Compound, Symmetry, Case, Theory, Remark, Result
"HfCp(NMe2)3 adsorbed on hydroxylated wurtzite ZnO(10-10), with 3.0 terminal OH, 3.0 bridging OH and 3.0 H2O per nm²", -, "coverage 0.75 per nm², intact", rev-vdW-DF2//r²SCAN+rVV10, "not checked against measurements; at best metastable, as a reacted form is lower in r2SCAN+rVV10", adsorption energy (negative if bound) -0.77 eV
the reaction Rh(CH3)(CO)2* → Rh(CO)2* + CH3* on Al/Rh-terminated RhAl(110), -, -, rev-vdW-DF2, -, length of the breaking Rh-C bond in the transition state 2.42 Å; TS imaginary mode frequency with a frozen slab (absolute value) 150 1/cm; Bader charge on the adsorbate in the transition state (net) -1.47 e; zero-point vibrational energy correction to the forward reaction barrier -0.08 eV
amorphous oxide of In and Zn in the atomic ratio 1:5, -, "O atom (bonded to 1 In and 3 Zn; 2.87 Å from the defect) at an O vacancy holding one H (charge -1; as H on metal; the missing O was bonded to 4 Zn; nearest metals Zn at 1.8 Å, Zn at 1.9 Å, Zn at 2.4 Å, Zn at 2.6 Å and Zn at 3.2 Å)", HSE06 on r²SCAN geometries, "such values missed their lab check; a learned potential made the glass; it may ionize in a larger cell; metals trap two of the electrons, and in HSE06 such forms are almost never as stable as charge +1", ¹⁷O QCC (C_Q) 2.98 MHz
"OH/H-terminated Si(100)-(2×1) (one of each per dimer, all OH on the same side of the dimer row)", -, "band of the antisymmetric C-H stretch of CH2 bonded to C and N (mixed with the antisymmetric C-H stretch of CH3 bonded to N; the higher in wavenumber of 2 such; one mode per cell) at the reacting site after the step O-H* + Hf(NEtMe)4 → O-Hf(NEtMe)3* + HNEtMe, 1.2 nm² supercell", PBEsol, "not checked against measurements; the product may have lower forms; rough, from few k-points", "integrated IR absorption intensity per cell, summed over both in-plane polarisations 25 km/mol"
orthorhombic NiSi, #62, "N(i) diffusion, ∥ [100] (fastest axis), P_N2 = 1 bar, hypothetical dilute solid solution with no compound formed", PBEsol + harmonic transition-state theory on rescaled r²SCAN geometries and vibrations, "not checked against measurements; one hop wasn't confirmed by a DFT saddle, so a barrier may be higher; reaching this path from the most stable site may cost more", base-10 logarithm of the permeability in atoms per meter per second at 100 °C -17.1; base-10 logarithm of the permeability in atoms per meter per second at 400 °C -1.8; base-10 logarithm of the permeability in atoms per meter per second at 800 °C 5.4
β-Si3N4(0001) with 6.0 NH2 and 6.0 NH per nm², -, "etch step (*N)2(*NH)Si(NH2) + HF(g) → (*N)2SiF(NH2)···*NH2 (HF adding across the Si-N back bond (to *NH), with a neighbouring group of the surface as the proton's relay), 1.50 nm² cell", rev-vdW-DF2//r²SCAN+rVV10, not checked against measurements, adsorption energy of the unreacted molecule (negative = exothermic) -0.73 eV; reaction energy referenced to the separated reactants 0.33 eV
wurtzite AlN with In on 8.33% of the cation sites, -, "(0001) film at +3% biaxial strain, one quasi-random Al44In4N48 cell, uniform polarization reversal through the layered hexagonal structure", r2SCAN, not checked against measurements, polarization switching barrier 266.7 meV per formula unit; energy difference between the reversed and initial states at fixed dopant positions 0.1 meV per formula unit; half the switched polarization along c 118.9 μC/cm²
amorphous InGaZnO4, -, "In atom (with a share of the trapped electrons; neighbours O at 2.13, 2.18, 2.22 and 2.23 Å; nearest metal Ga at 2.63 Å; 2.56 Å from the defect) at interstitial H (charge -1; as a hydroxyl; nearest metals Zn at 2.3 Å, Ga at 2.3 Å, In at 2.6 Å, Ga at 2.7 Å and Ga at 3.2 Å)", r²SCAN ΔSCF, "not checked against measurements; a learned potential made the glass; it may ionize in a larger cell; metals trap two of the electrons, and in HSE06 such forms are almost never as stable as charge +1; includes a lasting rearrangement of the glass; without the cell's charged background, about 0.2 eV higher per unit of positive charge", ΔBE(In 3d) relative to the In mean in the defect-free film -0.48 eV
"CsCl-type RuAl(110) / NaCl-type TaN(111) (3 atomic planes, Ta-terminated) / CsCl-type RuAl(110) junction", -, "layers named in order from the bottom, domain matching 8:12:8 in surface cells, strain within 3%, close-packed rows offset in azimuth by 7° then 7° relative to the preceding layer", r²SCAN + Landauer transport, this method missed its lab check on sharp joins of pure metals; an idealized interface; it has moments that may be an artifact, specific resistance (resistance × area) 2.82 fΩ m²; average electron reflection coefficient 79.2 %; G/A (Landauer) 0.2811 ×10¹⁵ S/m²
4H-SiC, #186, "Li(C) center, 4H phase, k site of the C sublattice, net charge +3, off-center relaxation of Li to a vacancy–interstitial-type geometry, N_def = 1 x 10^20 cm^-3, no phonon scattering by free electrons or holes, RTA solution at T = 300 K", r²SCAN + T-matrix and Boltzmann transport, this method missed its lab check on dopants that give free carriers; the defect's scattering is probably a little low, upper cutoff frequency for 50% of the cumulative phonon thermal conductivity 2.4 THz; phonon MFP at 50% thermal conductivity accumulation 2700 nm
amorphous oxide of Ga and Zn in the atomic ratio 2:1, -, "O atom (bonded to 3 Ga; 3.82 Å from the defect) at an O vacancy (charge +2; the missing O was bonded to 3 Ga; nearest metals Ga at 2.0 Å, Ga at 2.2 Å, Ga at 2.4 Å, Zn at 3.1 Å and Ga at 3.1 Å)", r2SCAN, "not checked against measurements; a learned potential made the glass; without the cell's charged background, about 0.2 eV higher per unit of positive charge; with the core hole its sign may differ", O 1s XPS binding energy shift (initial-state approximation) referenced to the mean of all O sites in the defect-free film 1.11 eV; initial-state chemical shift of the O 1s XPS binding energy from the same atom's defect-free value 0.70 eV
isolated Ir atom adsorbed on the clean α-Al2O3(0001) surface, -, -, r²SCAN+rVV10, -, shortest distance to an O atom at the most stable adsorption site 1.99 Å; height above the topmost atom of the clean surface at the most stable adsorption site 1.66 Å; Bader charge at the lowest-energy site -0.21 e; magnitude of the Hirshfeld atomic spin population N↑ − N↓ of the adatom at the minimum-energy site 0.94 μ_B
"OH-terminated SiO2(101) (α-cristobalite, single silanols, 4.9 OH nm⁻²)", -, "etch step (*O)Si(CH3)3 + HCl(g) → *OH + SiCl(CH3)3(g) (HCl breaking the last Si-O back bond), 1.63 nm² supercell", rev-vdW-DF2//r²SCAN+rVV10, r2SCAN+rVV10 missed its lab check on barriers, "barrier height ΔE‡ above the adsorbed pre-reaction complex 1.08 eV; transition-state energy relative to the separated reactants 0.85 eV; backward barrier from the surface-bound products 1.11 eV; ΔE_overall (maximum of later-state minus earlier-state energy, incl. desorption) 1.08 eV"
cubic C, #227, "O(i) center, charge 0, C2 symmetry, further mode above the host's phonon bands: the 2nd highest of 2, largest on a C with 4 C as neighbours", r2SCAN, -, vibrational frequency in the harmonic approximation 1437 1/cm
an O vacancy near the interface of nitrided SiO2 on the polar faces of 4H-SiC, -, "4.3 Å into the amorphous SiO2 from interface 2, the C face, (000-1), of 4H-SiC against nitrided SiO2, at a site bonded to 2 Si, Fermi level at the VBM of 4H-SiC, against O2 molecules", r2SCAN, one site in one model; not checked against measurements, "ΔE_f, charge state +1 6.85 eV; ΔE_f, charge state 0 5.90 eV"
hydroxylated monoclinic HfO2 (-111) facet with 2.3 terminal OH and 2.3 μ-OH groups per nm², -, "surface Hf atom (bonded to 6 O, and to O of the adsorbate; 1.9 Å below the adsorbate-free surface's top heavy atom; one of 2 alike) beside the adsorbed product of the step Mo(CO)6 → Mo(CO)5* + CO, coverage 0.76 × 10¹⁴ cm⁻²", r²SCAN ΔSCF on r²SCAN+rVV10 geometries, "its lab check passed, but had no case like this; the product may have lower forms; less sure for a transition metal in a compound", ΔE_B(Hf 4f7/2) relative to the substrate line 0.17 eV; initial-state term of ΔE_B(Hf 4f7/2) relative to the substrate line 0.16 eV; final-state relaxation term in BE(Hf 4f7/2) − BE(substrate Hf 4f7/2) 0.01 eV
co-substituted antipolar Pbca-ZrO2 with Y at a cation fraction of 6.25% and F at an anion fraction of 3.12%, -, "zero stress, one Zr30Y2O62F2 special quasirandom structure (SQS)", r2SCAN, not checked against measurements, shortest edge length of the pseudo-cubic unit cell 5.062 Å; length of the middle pseudocubic axis 5.123 Å; pseudocubic long-axis length 5.285 Å
bare W(110), -, "H2O adsorbed on a full inhibitor layer of butanethiol (bound by BuSH → C4H9* + S* + ½ H2; 2.7 per nm²), 1.48 nm² cell", r²SCAN+rVV10, includes a rearrangement of the surface, minimum O(molecule)–W(surface) distance 2.34 Å; sum of the Bader net atomic charges over the adsorbed molecule -0.02 e
"slab model of the monoclinic Hf0.5Zr0.5O2 (-101) surface (P21/c, free-standing, 16 cation layers)", -, "Hf planes alternating with Zr planes, no capping or adsorbates", r²SCAN on r²SCAN+rVV10 geometries, not checked against measurements, surface energy γ (mean of both faces) 1.5 J m⁻²; excess energy over the monoclinic bulk crystal (space group P21/c) 208.0 meV per cation; magnitude of the vacuum-level offset between the two faces 0.00 eV
electron-impact cracking of ZrFCl2 gas to ZrFCl⁺ + Cl + 2e⁻, -, -, ωB97M-V//ωB97X-D3(BJ), not checked against measurements, thermochemical reaction threshold ΔE(0 K) 12.50 eV
"Ir(111), with a quarter layer of O in fcc hollows (2×2)", -, "surface O atom (bonded to Ir, and to Hf of the adsorbate; 0.8 Å above the adsorbate-free surface's top heavy atom) beside reacted HfI4 (split into HfI3 (on Ir and O) and I (on Ir)), coverage 0.98 per nm²", RPBE ΔSCF on r²SCAN+rVV10 geometries, "its lab check passed, but had no case like this; other products may be lower", Fermi-referenced O 1s XPS binding energy calibrated to a single measured peak 529.08 eV
bare Ru(0001), -, "reaction Hf(NMe2)4 → Hf(NMe2)3* + NMe2* (Hf(NMe2)4 = tetrakis(dimethylamido)hafnium) at a full inhibitor layer of CF3COOH (bound by CF3COOH → C2O2F3* + ½ H2; 6.3 per nm²), less one molecule per cell,, 1.57 nm² cell", r²SCAN+rVV10, "the inhibitors move aside, over an unknown barrier", "Bader atomic charge of the Ru atom taking part in the reaction, at the transition state 0.07 e; Bader atomic charge of the Hf atom taking part in the reaction, at the transition state 2.37 e; Bader atomic charge of the N atom taking part in the reaction, at the transition state -1.16 e"
gaseous diethyl sulfide (Et2S), -, "C atom (bonded to 3 H and C; one of 2 alike), free gas-phase molecule", r²SCAN ΔSCF on r²SCAN+rVV10 geometries, -, "C 1s core ionization energy (vacuum-level reference, calibrated using one measured peak) 290.68 eV; C 1s core-level shift with respect to C bound to 4 H atoms in gaseous CH4 -0.16 eV; initial-state component of the C 1s binding energy shift with respect to C coordinated by 4 H atoms in gaseous CH4 0.49 eV; final-state effect on the C 1s core-electron binding energy shift from C bonded to 4 H in gaseous CH4 -0.65 eV"
gas-phase reaction Co(thd)2 → Co(thd) + thd, -, "thd: 2,2,6,6-tetramethyl-3,5-heptanedionato", r²SCAN-D4//PBE0-D3(BJ), not checked against measurements, bond dissociation enthalpy (BDE) at 298 K 445.2 kJ mol⁻¹
reaction Hf(HN(CH3)2)(N(CH3)2)(NH)* → Hf(N(CH3)2)(NH)* + HN(CH3)2* on Hf/N-terminated HfN(100), -, -, optB88-vdW//rev-vdW-DF2, this method puts whole depositions too far uphill; the program warned about an electronic state, reaction energy with each species adsorbed separately -0.10 eV
"amorphous SiOC (9 at.% C, no H, modeled as Si42C10O64)", -, "reaction Si-O + H2 → Si-H + H-O of one molecule with one Si-O bond, representative scissile bond of 1.61 Å, attacked Si center 4-fold coordinated by O, departing O 2-fold by Si with a bond angle of 121°", rev-vdW-DF2 on r²SCAN+rVV10 geometries, not checked against measurements; the glass is a bond-switching model, pre-reactive complex energy relative to the separated reactants (free molecule and empty glass) -0.15 eV
CsCl-type AgZn, -, r2SCAN-relaxed structure, r²SCAN+SOC + Boltzmann transport with a constant mean free path, not checked against measurements, "three-axis average of the transverse orbital MR at a field-mean free path product of 100 T nm 0.55 %; three-axis average of the transverse orbital MR at a field-mean free path product of 1000 T nm 15 %; longitudinal orbital magnetoresistance Δρ/ρ at Bℓ = 100 T nm, averaged over three axes 0.16 %; longitudinal orbital magnetoresistance Δρ/ρ at Bℓ = 1000 T nm, averaged over three axes 6.4 %"
O vacancy near the interface of Hf0.5Zr0.5O2/SiO2 on Si(001), -, "0.1 Å into the amorphous Hf0.5Zr0.5O2 from interface 2, the first interface of SiO2 with Hf0.5Zr0.5O2, total charge +1, reaction: H in the O vacancy → the vacancy + H on a nearby anion", HSE06 + transition-state theory with a kT/h prefactor, one path at one site in one model; the products have a lower arrangement; not checked against measurements, log10 of the ZPE-corrected reverse rate constant in s⁻¹ at 125 °C 7.6; log10 of the ZPE-corrected reverse rate constant in s⁻¹ at 400 °C 10.0
a-In-Ga-O (In:Ga = 1:1) containing an O_i defect, -, "site that forms a peroxide in charge state 0, with one O bonded to Ga at 2.00 Å and In at 2.16 Å and the other to In at 2.22, 2.34 and 2.53 Å", HSE06, "a learned potential made the glass; not checked against measurements, and a related check on crystals missed; a single hole may be bound too weakly; one site in one model", U_eff -0.86 eV
cubic BaHg, #221, -, PBEsol + Boltzmann transport with electron-phonon scattering, the same calculation in r2SCAN missed its lab check, "intrinsic (phonon-limited) resistivity ρ at 295 K 20.4 μΩ-cm; electron mean free path λ at 295 K, from the ρλ product and the phonon-limited resistivity 6.82 nm"
gas-phase electron-impact dissociative ionization e + MoBr2(CO)2 → MoBr2(CO)⁺ + CO + 2e, -, -, CCSD(T)//ωB97X-D3(BJ), not checked against measurements, thermochemical reaction threshold ΔE(0 K) 9.79 eV
aqueous cleavage of the Si-O bond of Si(C3H7)(OH)2-OSiH3 (a cluster model of a low-k film or a silane's monolayer) by acid hydrolysis with H3O⁺, -, "extra explicit waters: 3, etchant: 1 M, mechanism: associative", r²SCAN-D4/SMD//B3LYP-D4, "this method missed its lab check; probably too high, as the hydronium must stay beside the bond", "Gibbs free energy barrier at 25 °C (largest rise from the reactants or any preceding minimum) 88.9 kJ mol⁻¹; log10 k (Eyring, per bond, k in s⁻¹, 25 °C, 1 M etchant) -2.8"